Calculated properties

HSE06 + Boltzmann transport with a constant mean free path predicts that C15 Al₂La (r2SCAN-relaxed structure) (remark: not checked against measurements) has a transverse orbital magnetoresistance Δρ/ρ (averaged over three axes, with field times mean free path at 100 T nm) of 1.8 %, a transverse orbital magnetoresistance Δρ/ρ (averaged over three axes, with field times mean free path at 1000 T nm) of 43 %, a longitudinal orbital magnetoresistance Δρ/ρ (averaged over three axes, with field times mean free path at 100 T nm) of 0.65 % and a longitudinal orbital magnetoresistance Δρ/ρ (averaged over three axes, with field times mean free path at 1000 T nm) of 13 %. ωB97M-V/SMD//B3LYP-D4 gives the first transition state in the aqueous cleavage of the Si-Si bond of SiH(SiH3)2-SiH3 (a cluster model of silicon) by HO2⁻ (keeping its O-O bond) (3 further explicit waters, etchant at 1 mol/L, associative path; at this point: Si-O forms) a Si-Si Wiberg bond order (bond to the leaving group) of 0.98, an intrinsic atomic orbital charge on the central Si of 0.12 e, an intrinsic atomic orbital charge on the leaving Si of 0.40 e and a Si-O Wiberg bond order (forming bond) of 0.17. r²SCAN predicts that the metal atom (of those within 4 Å) whose 1s level changes most at an O vacancy (charge +2) in amorphous In-Zn oxide (In:Zn = 1:5) (remark: such values missed their lab check; a learned potential made the glass; some sites include a lasting rearrangement of the glass) has a size of the quadrupole coupling C_Q of ⁶⁷Zn (mean over 7 sites where that is Zn) of 40.5 MHz, a size of the quadrupole coupling C_Q of ⁶⁷Zn (lowest of 7 sites where that is Zn) of 11.9 MHz, a size of the quadrupole coupling C_Q of ⁶⁷Zn (highest of 7 sites where that is Zn) of 58.7 MHz and a scatter (1σ) of the size of the quadrupole coupling C_Q of ⁶⁷Zn (over 7 sites where that is Zn) of 19.6 MHz. ωB97M(2)//PBE0-D3(BJ) predicts that the gas-phase reaction Zr(NMe2)3(NEt2) → ZrH(NMe2)3 + EtN=CHMe (remark: not checked against measurements) has a reaction enthalpy at 298 K of 172.4 kJ/mol. r²SCAN gives an In atom (bonded to 6 O; 2.60 Å from the defect) at an O vacancy holding two H (charge +2; as one H on metal and a hydroxyl; the missing O was bonded to 2 Ga and 1 Zn; nearest metals Ga at 1.8 Å, Ga at 1.9 Å, Zn at 2.5 Å, Zn at 3.9 Å and Ga at 3.9 Å) in InGaZnO₄ in the amorphous state (remark: not checked against measurements; a learned potential made the glass; without the cell's charged background, about 0.2 eV higher per unit of positive charge; with the core hole its sign may differ) an initial-state In 1s binding-energy shift (relative to its element's mean in the defect-free film) of -0.24 eV and an initial-state In 1s binding-energy shift (relative to the same atom without the defect) of -0.07 eV. r2SCAN with HSE06 band edges gives interstitial N in elemental silicon (Si) (Δμ_i = 0 for all elements, relative to the elemental phases) (remark: a lower state may be missing; not checked against measurements) a formation energy with Fermi level in mid gap of 1.31 eV and a most stable charge with Fermi level in mid gap of 0.00 e. r2SCAN + SOC gives Y2RhSi3 (P63/mmc) (r2SCAN structure) a ballistic conductance per area (across the (0001) plane) of 0.262 ×10¹⁵ S/m², a ballistic conductance per area (across the (10-10) plane) of 0.226 ×10¹⁵ S/m², a ballistic conductance per area (across the (11-20) plane) of 0.224 ×10¹⁵ S/m² and a ballistic conductance per area (across the (10-11) plane) of 0.251 ×10¹⁵ S/m². r2SCAN+rVV10 gives free-standing TiS₃ monolayer with an O adatom (remark: the same atoms are lower as another defect; not checked against measurements) a formation energy when neutral (from O2 gas) of -0.41 eV.